First-principles data

| Formula | Symmetry | Theory | Density of states within about 0.2 eV of the Fermi level [states/eV per atom] | Spin polarisation near the Fermi level [%] | Largest spin moment on one atom [μB] |
|---|---|---|---|---|---|
| Eu1 Mg5 | #191 | HSE12s | 0.545 | -4.07 | 7.074 |